Calculated properties

Q: What does PBEsol give for AlGaB2N4 (Amm2) (-1% uniaxial strain along [001])?
A: The cell volume per atom is 8.2 Å³/atom.